Calculated properties

r2SCAN ΔSCF gives an O atom (of a hydroxyl; neighbours In at 2.17 Å (which has 6 O), In at 2.21 Å (5 O), In at 2.38 Å (6 O); H at 0.971 Å; 0.97 Å from the defect) at interstitial H (charge +1; as a hydroxyl; nearest metals In at 2.7 Å, In at 2.7 Å, In at 2.7 Å, In at 3.2 Å and In at 3.8 Å) in In<sub>2</sub>O<sub>3</sub> (amorphous) (remark: a learned potential made the glass; the structure isn't a minimum in HSE06; without the cell's charged background, about 0.2 eV higher per unit of positive charge) a XPS chemical shift ΔE<sub>b</sub> of the O 1s level relative to its mean in the defect-free film of 2.06 eV.
r2SCAN+rVV10//rev-vdW-DF2 predicts that Ir(MeCp)(chd) adsorbed on Ir(100) (chd: 1,3-cyclohexadiene) (remark: the same calculation in rev-vdW-DF2 missed its lab check; an adsorbate's ring lies on the surface, and has nearly left its metal) has a surface binding energy of the adsorbate, E<sub>b</sub> (negative if bound) of -5.21 eV and a ΔE<sub>f</sub> (vs. Ir(s), CH<sub>4</sub>(g), H<sub>2</sub>(g)) of 9.98 eV.
rev-vdW-DF2 gives an ordered monolayer of the phosphonic acid C4H11O3P (R-PO(OH)2 → RPO3* + H2, R = butyl) on bare RuAl(110) surface (remark: this kind of calculation missed its lab check; r2SCAN+rVV10's magnetism here may be an artefact; at one density or more, the molecules pull a cation off the surface, and may etch it) a coverage Γ with the lowest energy per adsorbed molecule (3.19 or 3.99) of 3.19 molecules/nm².
r2SCAN gives a pair of substitutional Ti and P atoms on the Mo sublattice of Mo (molybdenum) (Im-3m) (supercell size: 108 sites) (remark: this method missed its lab check on indium's pairs in Cu and Ag) a maximum binding energy among the configurations examined (attraction positive) of 0.016 eV.
LAK on r2SCAN+rVV10 geometries gives HfS<sub>2</sub> (P-3m1) with 2.08% As substitution for S (6.2×10²⁰ cm⁻³) (bulk layered host at its undoped r2SCAN+rVV10 lattice constants, regularly spaced neutral dopants, without spin-orbit effects) (remark: not checked against measurements; the valence band edge is ill-defined) a calculated lowest min.-spin in-gap IB mean energy, E − E<sub>VBM</sub> of 0.08 eV, a calculated bottom of the lowest in-gap impurity band (minority spin) above the VBM of 0.00 eV, a calculated lowest spin-minority gap impurity band, upper edge above the VBM of 0.25 eV, an electron filling of the lowest-energy minority-spin impurity band in the bandgap of 100 %, a localisation on the As atom of the lowest minority-spin in-gap impurity band of 28 % and a weight of the lowest minority-spin in-gap impurity band on the atoms neighboring As of 17 %.
HSE06-D3(BJ)//r2SCAN+rVV10 with a ωB97M-V cluster correction gives the reaction S-H* + WF6 → S-WF5* + HF (first ligand exchange) on Ge(100)-2×1 covered by SH and H (one each per dimer), same-side SH arrangement along the dimer row (surface supercell of 1.28 nm²) (remark: not checked against measurements) an energy of adsorption before reaction, with negative values for bound states of -0.36 eV, an E<sub>rxn</sub> (separated products vs. separated reactants) of 0.30 eV, an energy of reaction from isolated reactants to adsorbed products, before any product desorbs of 0.14 eV and a desorption energy of the gaseous product of 0.16 eV.
ωB97M-V/C-PCM//B3LYP-D4 gives water-induced Si–Ge bond scission in aqueous SiF<sub>3</sub>-Ge(SiH<sub>3</sub>)<sub>3</sub> (a molecular model of SiGe) (associative pathway in pure water, 3 extra explicit H2O) (remark: this method missed its lab check; the change with temperature is unreliable; ωB97M-V's barriers for Ge and SiGe are far above those from measured etch rates) a log₁₀(k<sub>TST</sub>/s⁻¹) per bond (pure H₂O, 80 °C) of 0.1 and a log₁₀(k<sub>TST</sub>/s⁻¹) per bond (pure H₂O, 160 °C) of 0.9.
optB88-vdW//rev-vdW-DF2 predicts that the conversion of Ti(C<sub>6</sub>H<sub>6</sub>)<sub>2</sub>(g) + 2 SiH<sub>4</sub>(g) into TiSi<sub>2</sub>(s) + C<sub>6</sub>H<sub>6</sub>(g) + 3 C<sub>2</sub>H<sub>2</sub>(g) + 4 H<sub>2</sub>(g) (remark: this method missed its lab check, putting depositions too far uphill) has a ΔE<sub>elec</sub> of reaction of 5.36 eV, a reaction free energy at 200 °C with each gas at 1 bar of 1.67 eV, a reaction free energy at 300 °C with each gas at 1 bar of 0.98 eV and a reaction free energy at 400 °C with each gas at 1 bar of 0.27 eV.
rev-vdW-DF2 predicts that an ordered monolayer of the sulfonic acid C10H5F17O3S (R-SO3H → RSO3* + H*, R = 1H,1H,2H,2H-perfluorodecyl, H* on a surface anion) on bare monoclinic ZrO<sub>2</sub>(-111) substrate (molecules packed at 3.38 per nm², 3 to a cell) (remark: not checked against measurements) has a grafting energy per molecule from the vapour onto the ungrafted surface (favourable when negative) of -3.26 eV and a reaction energy per unit area relative to the uncoated surface and gas-phase molecules (negative = favorable) of -11.0 eV/nm².
RPBE on rescaled r2SCAN geometries gives a freestanding (001) thin film (t = 1.43 nm) of Ru<sub>2</sub>Al<sub>3</sub> (I4/mmm) (slab of 10 atomic layers cleaved to leave Al 1.26 Å above the underlying Ru plane on each face) a density of states at the Fermi level of 0.215 states/(eV atom).
r2SCAN+rVV10//rev-vdW-DF2 gives HCOO on CH<sub>2</sub>CHCHCH<sub>2</sub>-precovered Ru(0001) (2.0 CH<sub>2</sub>CHCHCH<sub>2</sub>/nm²) (A = 1.02 nm²) (remark: the same calculation in rev-vdW-DF2 missed its lab check on clean surfaces) a reaction energy to form it from the gases H<sub>2</sub>O, CH<sub>4</sub> and H<sub>2</sub> of 0.76 eV and an adsorption energy difference from the bare surface (positive if weaker) of 0.02 eV.
r2SCAN gives substitutional Ge on the Rh site at the Σ3 (111)[1-10] symmetric tilt grain boundary of CsCl-type RhAl (area per solute atom of 0.61 nm²) (remark: not checked against measurements; the fracture surfaces are metastable) a change in ideal work of separation per segregant atom, Rice-Wang thermodynamic model, segregant at its most favourable site on either fracture surface (negative if embrittling) of -1.80 eV, a change in ideal work of separation per area, solute in its most stable free-surface site on either side of -0.47 J m-2 and a surface segregation energy from a substitutional site in bulk RhAl, solute at its most stable site on either fracture surface (negative if bound) of -3.80 eV.
r2SCAN predicts that C on Si's site next to N on C's site in 3C-SiC (F-43m) (3C polytype, charge 0, C3v symmetry, atom: the defect's N, with 3 Si as neighbours) has a largest wavenumber from the one-atom partial Hessian (rest of the lattice frozen) of 742 1/cm, an Einstein-oscillator wavenumber ν̃_E for one atom vibrating along its second-stiffest axis in an otherwise rigid lattice of 741 1/cm and a lowest vibrational wavenumber from the single-atom partial Hessian (all other atoms frozen) of 480 1/cm.
LAK on r2SCAN geometries gives a Zn atom (bonded to 4 O at 1.92 to 2.05 Å) (the higher in coupling of 2 such) in amorphous oxide of Ga and Zn in the atomic ratio 1:2 (pristine, quenched model 5) (remark: such values missed their lab check; a learned potential made the glass) a ⁶⁷Zn quadrupolar coupling constant C_Q of 19.0 MHz.
r2SCAN+rVV10 gives a freestanding (110)-oriented tetragonal HfO<sub>2</sub> (P42/nmc) thin film with a thickness of 6 cation layers (-1.5% biaxially strained bare slab, indexed to a 3.6 × 3.6 × 5.2 Å cell) (remark: not checked against measurements; it may have no barrier to the lower form; only metastable) an energy relative to the most stable structure found for this film of 166 meV per cation.
optB88-vdW//rev-vdW-DF2 gives CH<sub>3</sub>CHCH<sub>2</sub>(ads) on Ni<sub>2</sub>Al<sub>3</sub>(10-11) with Al termination (remark: the same calculation in rev-vdW-DF2 missed its lab check on binding energies) a free energy of adsorption with harmonic vibrational contributions at 200 °C and 10 Pa of -0.34 eV, a free energy of adsorption with harmonic vibrational contributions at 300 °C and 10 Pa of -0.07 eV and a free energy of adsorption with harmonic vibrational contributions at 400 °C and 10 Pa of 0.19 eV.